Simulation summary

monoclinic Ag₂PtY₈ [#12] by r2SCAN meta-GGA -> total magnetic moment per atom 0.0 μ_B/atom
triclinic barium zinc diphosphate (BaZnP₂O₇) [#2], N incorporated on the O sublattice (N_O), Wyckoff position 2i (0.27, 0.63, 0.09), at the chemical potential limit that most favours the defect by r2SCAN with HSE06 band edges -> defect formation energy at mid-gap 1.48 eV